NiIrCl6 in C2
functional: PBE+D3(BJ)
mean distance from the Ir site to its 6 nearest neighbours: 2.333 Å

IrSTe in No. 8
functional: DFT (PBEsol)
mean distance from the Ir site to its 6 nearest neighbours: 2.509 Å